Calculated properties

Calculations on interstitial O in 4H-SiC (P63mc) (4H polytype, charge +1, spin 1/2, about Cs symmetry, nucleus: C with 4 Si at 1.86 to 1.93 Å, 3.07 Å from the atom with the most spin, mean of 2 alike) with DD-PBE0 on HSE06 geometries yield an A_iso(¹³C) of 6.89 MHz, a dipolar part of the ¹³C hyperfine interaction, (A∥ − A_iso)/2 of 1.86 MHz and a Voronoi spin population of the atom of 0.016 electrons.